Simulation summary

Compound & System & Functional & Remark & Vacuum level at the polarization's positive face minus that at its negative face [eV] \\
\hline
a free-standing (011) film of 12 cation layers cut from polar orthorhombic (Pca21) Hf0.5Zr0.5O2 & polar axis c, Hf and Zr in alternate planes, bare & LDA on r2SCAN+rVV10 geometries & not checked against measurements; it may have no barrier to the lower form; only metastable & -2.70 \\